First-principles data

Compound	Symmetry	System	experiment	Theory	Work function [eV]
(001) tetragonal AgCu₂GeTe₄ surface	I4̄2m, no. 121	-	-	r2SCAN+rVV10	5.31
La6GaSi2	Immm	(110) surface	-	r2SCAN+rVV10	3.13
(110) L12 ScPt₃ surface	Pm3̄m, no. 221	-	-	DFT (PBEsol)	4.58
Zr2BeAs	P21/m	(10-1) surface	-	r2SCAN meta-GGA	2.90
La4AuTe3	Cmmm	(201) surface	-	r2SCAN+rVV10	2.93
(110) orthorhombic HfZrN surface	Pmn2₁, no. 31	-	-	r2SCAN meta-GGA	3.15
Hf5TaGe4	P4/m	(111) surface	-	r2SCAN meta-GGA	4.23
(112) tetragonal HfNiSi₂ surface	P4/nmm, no. 129	without spin polarization	-	r2SCAN meta-GGA	4.44
(101̄1) hexagonal Zr₃Nb₂Ge₃ surface	P6₃/mcm, no. 193	-	-	r2SCAN meta-GGA	3.52
Sr2RuTaO6	C2/m	(111) surface	-	r2SCAN meta-GGA	4.23
(100) tetragonal Ta₄CoBe surface	P4/mcc, no. 124	without spin polarization	-	r2SCAN meta-GGA	4.24
tetragonal Fe2B	I4/mcm	(112) surface	Fe2B (I4/mcm): work function 3.3 eV	r2SCAN meta-GGA	4.02
(321) bcc Co surface	-	-	Co (P63/mmc): work function 5 eV (approximate mid-value of reported values)	RPBE	4.49
(011) orthorhombic Zr₃CuN surface	Cmcm, no. 63	-	-	r2SCAN meta-GGA	3.51
Ga2Hf5N3	R-3m	(01-15) surface	-	r2SCAN meta-GGA	3.62
(101̄2) hexagonal NaTl surface	P6₃/mmc, no. 194	-	-	r2SCAN+rVV10	2.94